Simulation summary

amorphous InGaZnO4, O atom (bonded to 2 Ga and 1 Zn; 3.66 Å from the defect) at an O vacancy holding one H (charge -1; as H on metal; the missing O was bonded to 1 In and 2 Zn; nearest metals Zn at 1.9 Å, In at 2.2 Å, Zn at 2.4 Å, Ga at 3.0 Å and Zn at 3.5 Å) / HSE06 on r²SCAN geometries (remark: such values missed their lab check; a learned potential made the glass; metals trap two of the electrons, and in HSE06 such forms are almost never as stable as charge +1) / quadrupole coupling C_Q of ¹⁷O: 6.28 MHz